Simulation summary

lithium gallium oxide LiGaO$_{2}$ in R-3m
functional: TASK
remark: doubtful
hole mass (harmonic mean over directions): 1.433 m_e

C$_{6}$H$_{22}$Br$_{4}$N$_{2}$Sn in P-1, at 2 GPa
functional: EV93
hole mass (harmonic mean over directions): 2.603 m_e

Cu4Sc4Se7S in Imm2
functional: WC
hole mass (harmonic mean over directions): 1.151 m_e

SrZnSi$_{2}$O$_{6}$ in R-3, on the lattice of SrZnC2O6
functional: r2SCAN+D3(BJ)-ATM
hole mass (harmonic mean over directions): 1.924 m_e

magnesium iron hydride Mg$_{2}$FeH$_{6}$ in Fm-3m
functional: PBEsol
remark: doubtful
hole mass (harmonic mean over directions): 6.803 m_e

magnesium lead zinc telluride Mg$_{2}$PbZn$_{2}$Te$_{5}$ in R3m
functional: vdW-DF-C09
hole mass (harmonic mean over directions): 0.837 m_e

niobium vanadium oxide NbVO$_{5}$ in P4/nmm
functional: TPSS
remark: doubtful
hole mass (harmonic mean over directions): 2.060 m_e

lead strontium titanium oxide PbSrTi$_{2}$O$_{6}$ in P4/mmm
functional: PBEsol
remark: doubtful
hole mass (harmonic mean over directions): 1.391 m_e

calcium bismuth iodide Ca$_{2}$BiI in R-3m
functional: TASK
hole mass (harmonic mean over directions): 0.545 m_e

La$_{2}$Hf$_{2}$SiO$_{9}$ in C2/m, on the lattice of La2Ti2SiO9
functional: PBEsol
remark: doubtful
hole mass (harmonic mean over directions): 1.546 m_e

Cu3AgTiTe4 in I222, -2.4% biaxial strain in the (001) plane
functional: GLLB-SC
hole mass (harmonic mean over directions): 0.777 m_e

YScCu2O4 in P-3m1, -3.6% biaxial strain in the (0001) plane, other dimensions held
functional: TASK
remark: doubtful
hole mass (harmonic mean over directions): 1.582 m_e